First-principles data

cubic Rh (rhodium metal) (Fm-3m), Cu_Rh + O_i defect complex, 108-site supercell, pair separation 3.17 Å, 2 common host neighbors, O coordinated by 4 Rh
functional: r2SCAN
change in relaxation volume upon pair formation: 0.1 Å³
maximum host-atom displacement: 0.27 angstrom
net Bader charge of copper: 0.22 e
minimum Cu-Rh distance: 2.67 angstrom
displacement of Cu from the ideal lattice site: 0.02 angstrom
net Bader charge of oxygen: -0.85 e

Cu (Fm-3m), Ir-O pair (Ir on Cu's site and interstitial O), 108-site supercell, 2.08 Å apart, sharing 4 host neighbours, O beside 5 Cu
functional: r2SCAN
change in relaxation volume upon pair formation: 0.0 Å³
maximum host-atom displacement: 0.30 angstrom
net Bader charge of iridium: -0.42 e
minimum Ir-Cu distance: 2.51 angstrom
displacement of Ir from the ideal lattice site: 0.13 angstrom
net Bader charge of oxygen: -1.09 e